Calculated properties

Q: What does r²SCAN give for the B–O complex (B_Si–O_i) in 4H-SiC (4H polytype, charge -1, Cs symmetry, local vibrational mode: the 2nd highest of 5, mostly of atoms other than the defect's B and O) (remark: may lie within the host's longitudinal optical band)?
A: The harmonic wavenumber is 994 cm-1, the harmonic wavenumber (¹⁰B in place of ¹¹B at the defect's B) is 995 cm-1 and the harmonic wavenumber (¹³C in place of ¹²C at a C 1.75 Å from the defect's B) is 968 cm-1.

Q: What does HSE06 give for the Ga–N complex (Ga_Al–N_O) in theta-Al2O3 (charge 0, spin 1/2, on the Al site with 4 O at a mean 1.77 Å and the O site with 3 Al at a mean 1.79 Å, about C1 symmetry, nucleus: Ga with 3 O at 1.82 to 1.86 Å and 1 N at 1.85 Å, part of the defect, 1.85 Å from the atom with the most spin)?
A: The quadrupole coupling eQVzz/h of ⁶⁹Ga is 21.2 MHz, the field-gradient asymmetry η is 0.82, the net spin on the atom (in its Voronoi cell) is 0.001 electrons, the net s spin on the atom (in its PAW sphere) is -0.007 electrons, the net p spin on the atom (in its PAW sphere) is -0.009 electrons and the net d spin on the atom (in its PAW sphere) is 0.011 electrons.

Q: What does LAK on r²SCAN geometries give for an In atom (bonded to 5 O at 2.12 to 2.37 Å) in amorphous In-Ga-Zn oxide (In:Ga:Zn = 3:2:1) (defect-free, quenched sample 6) (remark: such values missed their lab check, which had only other elements; a learned potential made the glass; the sign means little, as η is near 1)?
A: The quadrupole coupling C_Q of ¹¹⁵In is -169 MHz.

Q: What does optB88-vdW//rev-vdW-DF2 give for the dissociation of adsorbed CH3CH2I to adsorbed C2H5 and I on Rh(111) with 1.9 preadsorbed acetylacetonate ligands per nm² (1.57 nm² cell, acac: acetylacetonate) (remark: the same calculation in rev-vdW-DF2 missed its lab check on clean surfaces' barriers; the clean surface's cell may differ in width)?
A: The energy of the transition state less that on the clean surface, both relative to the gas is 0.15 eV.

Q: What does r²SCAN give for α-Ga2O3 (R-3c) with Ge on 6.25% of the Ga sites (2.6×10²¹ cm⁻³) (periodic array of neutral dopants, at the undoped r2SCAN lattice, no spin-orbit coupling) (remark: not checked against measurements)?
A: The Fermi level above the conduction band edge (undoped host with as many electrons in rigid bands) is 1.804 eV and the density of states at the Fermi level (undoped host with as many electrons in rigid bands) is 3e+21 per eV per cm³.

Q: What does LAK on r²SCAN geometries give for an O atom (bonded to 3 Ga at 1.84 to 1.95 Å) (the higher in coupling of 2 such) in amorphous Ga-Zn oxide (Ga:Zn = 2:1) (defect-free, quenched sample 4) (remark: such values missed their lab check; a learned potential made the glass)?
A: The quadrupole coupling C_Q of ¹⁷O is 5.77 MHz.

Task: estimate the r²SCAN+rVV10 result for the ligand transfer F* + B(CH3)3 → CH3* + BF(CH3)2, which hands CH3 to a top Ga atom (originally bonded to 3 F and 2 O) on fluorinated beta-Ga2O3(010), 11.6 F/nm² (surface unit cell of 1.37 nm²) (remark: the surface is metastable, as it has a lower form).
Answer: Bader charge of the reacting F atom at the transition state -0.81 e, Bader charge of the reacting B atom at the transition state 2.07 e and Bader charge of the reacting C atom at the transition state -0.70 e

Task: estimate the HSE06 result for Ga on B's site beside an adatom of H in free-standing monolayer h-BN (remark: depends on the cell's size; a lower bound, as the guest's own compounds aren't counted; not checked against measurements).
Answer: formation energy when neutral (B-rich, with Ga from solid Ga and H from H2 gas) 4.73 eV and formation energy when neutral (N-rich, with Ga from solid Ga and H from H2 gas) 2.06 eV

Q: What does r²SCAN molecular dynamics give for the recoil ejection of TiCl2 from the surface of initially bare TiN(100), with N replaced by 3 Cl at 2.8 per nm² (11.29 eV outward normal kick, whole TiCl2 moiety with shared ligands, anchored by 3 Ti-N and 5 Cl-Ti bonds, Ti 2.69 Å below the highest atom, 0.71 nm² cell, 0 K, 1 trajectory)?
A: The magnetic moment within the TiCl2's atomic spheres (at 376.16 fs) is 1.49 μB.

Q: What does ωB97M-V//r²SCAN+rVV10 with a CCSD(T) cluster correction give for the ligand transfer F* + SnCl2 → Cl* + SnFCl, which hands Cl to a top Si atom (originally bonded to 3 O and 1 F) on α-cristobalite SiO2(101) with 4.9 F per nm² (1.63 nm² cell) (remark: not checked against measurements)?
A: The adsorption energy before reaction (negative if bound) is -0.51 eV, the reaction energy (from the separated reactants to the separated products) is 0.83 eV, the reaction energy (from the separated reactants to the adsorbed products, before desorption) is 0.32 eV and the desorption energy of the gaseous product is 0.51 eV.

Q: What does HSE06 on r²SCAN geometries give for a Zn atom (bonded to 4 O; 3.53 Å from the defect) at an O vacancy holding one H (charge +1; as H on metal; the missing O was bonded to 1 Ga and 2 Zn; nearest metals Ga at 1.8 Å, Zn at 1.9 Å, Zn at 2.4 Å, Zn at 3.3 Å and Zn at 3.6 Å) in amorphous Ga-Zn oxide (Ga:Zn = 1:5) (remark: such values missed their lab check; a learned potential made the glass)?
A: The quadrupole coupling C_Q of ⁶⁷Zn is -23.7 MHz.

Task: estimate the HSE06 on r²SCAN geometries result for interstitial Ni in amorphous AlN (EF = (E_VBM + E_CBM)/2) (remark: not checked against measurements; a learned potential made the glass).
Answer: most stable charge state 1 e

Task: estimate the rev-vdW-DF2//r²SCAN+rVV10 result for the reaction Ge2H6(g) → Ge2H5* + H* (dissociative adsorption; Ge2H5 goes to the Ge atom and H to the Sn atom) at the two atoms of one dimer (bare Ge and bare Sn) on Ge(001)-(2×1) with all other surface sites capped by H (surface cell area 2.56 nm²) (remark: r2SCAN+rVV10 missed its lab check on barriers).
Answer: activation barrier (from the adsorbed state) 0.86 eV, transition-state energy (relative to the separated reactants) 0.37 eV, reverse barrier 1.49 eV and overall barrier (largest rise from any state to a later one) 0.86 eV

Task: estimate the r²SCAN+rVV10 result for the band of the antisymmetric deformation of GeH3 bonded to Si (4 modes per cell) at the reacting site after the step Ge2H6(g) → GeH3* + GeH3* (at two top atoms that face each other across a trough (bare Si and bare Si)) on otherwise H-covered Si(110) (1.3 nm² cell) (remark: the product may have lower forms).
Answer: harmonic wavenumber of the band's lowest mode 860 cm-1 and harmonic wavenumber of the band's highest mode 895 cm-1

Q: What does optB88-vdW on rev-vdW-DF2 geometries give for an ordered monolayer of the phosphonic acid C6H7O3P (R-PO(OH)2 → RPO3* + H2, R = phenyl) on clean NiAl(110) surface (2-molecule cell, 3.46 molecules/nm²) (remark: this kind of calculation missed its lab check; such changes were mostly too negative; noisy by about 0.05 eV; the molecules pull a cation off the surface, and may etch it)?
A: The change in work function on coating is -1.82 eV.

Task: estimate the TASK on r²SCAN geometries result for Sn-substituted α-Ga2O3 (R-3c) ([Sn] = 1.3×10²¹ cm⁻³, 3.12% of Ga sites) (periodic charge-neutral doping, pristine r2SCAN lattice constants, SOC not included) (remark: not checked against measurements).
Answer: Fermi level above the conduction band edge 1.154 eV

Task: estimate the r²SCAN+rVV10 result for a Nb dopant on a Pb site (Nb_Pb) in rock-salt PbSe (space group Fm-3m, No. 225).
Answer: Bader charge of the Nb atom (defect charge +3) 1.81 e and Bader charge of the Nb atom (defect charge +2) 1.68 e

Q: What does RPBE on rescaled r²SCAN geometries give for one iodine atom captured by a single vacancy in Mo (space group Im-3m, No. 229) (remark: not checked against measurements; the small cell strains the interstitial, raising its energy)?
A: The log10 of the vacancies per host atom needed to trap half of the I (100 °C) is -131.2, the log10 of the vacancies per host atom needed to trap half of the I (400 °C) is -72.5 and the log10 of the vacancies per host atom needed to trap half of the I (800 °C) is -45.2.

Q: What does BEEF-vdW on rev-vdW-DF2 geometries give for an ordered monolayer of the carboxylic acid C5H10O2 (R-COOH → RCOO* + ½ H2, R = butyl) on bare Ir(111) surface (1-molecule cell, 5.24 molecules/nm²) (remark: not checked against measurements)?
A: The work function of the uncoated surface is 5.72 eV.

Task: estimate the ωB97X-D3(BJ) result for the product complex (PC) for the ligand exchange W(CH3)3F3(g) + Al(CH3)3(g) → W(CH3)4F2(g) + Al(CH3)2F(g) (spin multiplicity 1).
Answer: Al-F distance (bond that the reaction forms) 1.81 Å and Al-F Mayer bond order (bond that the reaction forms) 0.62

Task: estimate the rev-vdW-DF2 result for the band of the N-H stretch of weakly hydrogen-bonded NH bonded to two Si (2 modes per cell) at the reacting site before the step N-H* + B2H6 → N-B2H5* + H2 on β-Si3N4(0001) with NH2 and NH coverages of 6.0 and 6.0 nm⁻² (1.5 nm² supercell) (remark: such values missed their lab check in r2SCAN+rVV10).
Answer: harmonic wavenumber (intensity-weighted mean) 3260 cm-1

Task: estimate the HSE06 ΔSCF on r²SCAN geometries result for a Zn atom (neighbours O at 1.91, 1.97, 1.97 and 2.01 Å; nearest metal In at 3.01 Å) in In-Zn-O in the amorphous phase (In:Zn at. ratio 5:1) (sample 5, generated by quenching, no defect introduced) (remark: not checked against measurements; a learned potential made the glass).
Answer: core-level Zn 2p binding-energy shift (relative to its element's mean in the defect-free film) -0.17 eV

Q: What does PBEsol on HSE06 geometries give for an Ag dopant on a Sn site (Ag_Sn) in rutile SnO2 (space group P4_2/mnm, No. 136) (charge 0, spin 1/2, about C2h symmetry, nucleus: Sn with 6 O at 2.05 to 2.09 Å, 3.71 Å from the atom with the most spin, mean of 2 alike) (remark: the isotropic part lacks core polarization)?
A: The isotropic ¹¹⁹Sn hyperfine coupling a is -3.72 MHz and the axial ¹¹⁹Sn hyperfine coupling b (A∥ = a + 2b) is -1.23 MHz.

Task: estimate the LAK on r²SCAN geometries result for an H atom (neighbours Zn at 1.63 Å (which has 3 O), Zn at 1.73 Å (3 O); nearest O at 2.74 and 2.84 Å) at an O vacancy holding one H (charge +1; as H on metal; the missing O was bonded to 1 Ga and 3 Zn; nearest metals Zn at 1.9 Å, Zn at 1.9 Å, Ga at 2.4 Å, Zn at 3.0 Å and Ga at 3.4 Å) in amorphous In-Ga-Zn oxide (In:Ga:Zn = 1:3:2) (remark: such values missed their lab check, which had only other elements; a learned potential made the glass; the sign means little, as η is near 1).
Answer: quadrupole coupling C_Q of ²H 0.044 MHz and field-gradient asymmetry η 0.98